DFT results

reaction Ru(cymene)(chd)* → Ru(cyclo[C(CH(CH3)2)CHCHC(CH2)CHCH])(chd)* + H* on Ru(0001) precovered with 10.1 H per nm², 1.59 nm² cell, chd: 1,3-cyclohexadiene, cymene: p-cymene
functional: harmonic transition-state theory on RPBE//rev-vdW-DF2
remark: the search may have missed a lower arrangement of the layer; may be too fast, as any rise to the separated fragments isn't counted; the reactant is unbound in this method, so this means little
log10(kf/s⁻¹) at 200 °C: 10.5
log10(kf/s⁻¹) at 300 °C: 10.9
log10(kf/s⁻¹) at 400 °C: 11.3

BF* → B* + F* on Mo(321)
functional: harmonic transition-state theory on rev-vdW-DF2
remark: this method missed its lab check on barriers
log10(kf/s⁻¹) at 200 °C: 5.9
log10(kf/s⁻¹) at 300 °C: 7.0
log10(kf/s⁻¹) at 400 °C: 7.9
log10 of the reverse rate constant in s⁻¹ at 300 °C, per site at unit coverages: 3.4